Calculated properties

the transition state for diffusion of O into the Al-terminated γ-TiAl(110) surface (indices of the four-atom cell, the most weakly bound atom of an adsorbed layer of 10.2 O atoms/nm² (7 per cell), with the others left on the surface, between its most stable site up to 2.15 Å deep and that 2.15 to 5 Å deep) was studied in rev-vdW-DF2, where its h_O above the clean-surface top atomic plane equals -1.64 Å, its nearest-neighbor O–Al distance equals 1.85 Å, its nearest-neighbor O–Ti distance equals 1.94 Å, its distance d_O–O to the nearest neighbouring O of the overlayer equals 2.51 Å and its AIM atomic charge q_O equals -1.55 e.
Within rev-vdW-DF2, subsurface interstitial O under the Ni/Si-terminated NiSi(010) surface (axes b < a < c, the most weakly bound atom of an adsorbed layer of 10.4 O atoms/nm² (6 per cell), with the others left on the surface, most stable site up to 2.15 Å deep) (remark: a whole plane shifted sideways, so it may depend on the slab's size; metastable, as a structure with another adatom moved lies lower) is found to have a h_O above the clean-surface top atomic plane of -0.66 Å, a nearest-neighbor O–Si distance of 1.69 Å, a nearest-neighbor O–Ni distance of 2.03 Å, a distance d_O–O to the nearest neighbouring O of the overlayer of 2.54 Å and an AIM atomic charge q_O of -1.50 e.
Within rev-vdW-DF2, O/Pt(111) (weakest-bound of 5 O_ads per cell (10.6 nm⁻²), lowest-energy site, the rest coadsorbed) (remark: the layer reconstructs the surface, and other reconstructions may be lower) is found to have a h_O above the clean-surface top atomic plane of 1.33 Å, a nearest-neighbor O–Pt distance of 1.93 Å, a distance d_O–O to the nearest neighbouring O of the overlayer of 2.56 Å and an AIM atomic charge q_O of -0.69 e.